Simulation summary

Compound & Symmetry & Case & Theory & Remark & ΔE_sub [eV] \\
\hline
Sn5SiGe6 & P1 & substitutional bismuth impurity at the tin site (next to 3 Ge and 1 Sn), 1 out of 10 & r2SCAN meta-GGA & - & 0.7 \\
HgCd5MgTe7 & P1 & substitutional iodine impurity at the tellurium site (site 5 of 7), 1 out of 14 & r2SCAN meta-GGA & - & 0.8 \\
Ga3Ir4V & C2/m & substitutional mercury impurity at the gallium site (next to 8 Ir and 4 V), 1 out of 12 & DFT (PBEsol) & doubtful: it relaxed to a cell whose proportions differ from the given one's by over 8% & 2.1 \\
AuFeSb4 & P2_1/c & substitutional palladium impurity at the gold site, 1 out of 4 & r2SCAN meta-GGA & - & -0.6 \\
BeNa2GeSe4 & I-4 & substitutional aluminum impurity at the germanium site, 1 out of 4 & SevenNet-0 (machine-learned potential) & - & -1.2 \\
CuFeGe4 & Fmmm & substitutional chromium impurity at the iron site, 1 out of 4 & r2SCAN meta-GGA & - & 0.5 \\
ZnCd3S2Se2 & Cmm2 & substitutional arsenic impurity at the selenium site, 1 out of 8 & r²SCAN+D4 & - & 2.3 \\
Al6C3N2 & R-3m & substitutional selenium impurity at the nitrogen site, 1 out of 8 & SevenNet-0 (machine-learned potential) & - & 1.8 \\
Ga3Al2N2As3 & Cm & Pb substituting for Al (next to 2 N), 1 in 8 & r2SCAN meta-GGA & doubtful: it includes the strain energy of another functional's geometry & 2.2 \\
InNb & I4/mmm & substitutional lead impurity at the indium site, 1 out of 12 & HSE06 hybrid DFT & doubtful: the cells may differ in a second way, such as a distortion that only some of them made, so their differences needn't come from the stated change & 0.3 \\
ZnAu2At4 & P-42m & substitutional mercury impurity at the zinc site, 1 out of 4 & PET-MAD-S 1.6 (machine-learned potential) & doubtful: it relaxed to a cell whose proportions differ from the given one's by over 8% & 0.7 \\
ZrSiP2 & P1 & Te substituting for P (next to 1 Si), 1 in 14 & r²SCAN+SOC & doubtful: it includes the strain energy of another functional's geometry & 1.8 \\
TiHf2SiC4 & P3m1 & substitutional scandium impurity at the titanium site, 1 out of 4 & r2SCAN meta-GGA & - & 1.3 \\
Ga8Se3S5 & P1 & substitutional arsenic impurity at the selenium site (site 1 of 3), 1 out of 6 & r²SCAN+D3(BJ) & doubtful & 1.9 \\
Hg3Zn4Te7 & P1 & Cd substituting for Hg (site 1 of 3), 1 in 6 & SevenNet-0 (machine-learned potential) & - & -0.6 \\
copper zinc silicon selenide & Pmn2_1 & substitutional lead impurity at the zinc site, 1 out of 4 & MACE-MPA-0 (machine-learned potential) & - & 1.0 \\
Pd2Ge & P31m & substitutional tin impurity at the palladium site (11-fold site), 1 out of 18 & r2SCAN meta-GGA & - & 1.7 \\
GeAs2Te4 & R-3m & substitutional iodine impurity at the tellurium site (6-fold site), 1 out of 16 & vdW-DF2 & doubtful: it includes the strain energy of another functional's geometry & -0.7 \\
TiZrSe4 & P2/m & substitutional niobium impurity at the zirconium site, 1 out of 4 & PET-OMat-S (machine-learned potential) & doubtful: it includes the strain energy of another functional's geometry & 1.7 \\
Hg3MgTe4 & P-43m & substitutional gallium impurity at the mercury site, 1 out of 12 & DFT (PBEsol) & doubtful & -0.1 \\
InPd7 & Fm-3m & substitutional silver impurity at the indium site, 1 out of 4 & DFT (PBEsol) & - & 1.8 \\
Pd2Pt6B & Fm-3m & substitutional aluminum impurity at the platinum site, 1 out of 24 & DFT (PBEsol) & - & -2.2 \\
Ga3In2N5 & I-4m2 & substitutional arsenic impurity at the nitrogen site (site 2 of 3), 1 out of 25 & DFT-LDA & doubtful: it includes the strain energy of another functional's geometry & 2.7 \\
PtHfS2Se2 & P3m1 & substitutional arsenic impurity at the selenium site (next to 3 Pt), 1 out of 8 & DFT-LDA & doubtful: it includes the strain energy of another functional's geometry & 0.9 \\